Q: What does r2SCAN+rVV10 give for monoclinic Zn3Se2S (Cc)?
A: The shear modulus G is 32 GPa and the elastic modulus is 83 GPa.

Task: estimate the r2SCAN+rVV10 result for half-Heusler LiMgSb (F-43m).
Answer: density 3.51 g/cc, E_compound − E_competing phases -88 meV per atom and cohesive energy E_c 2.76 eV per atom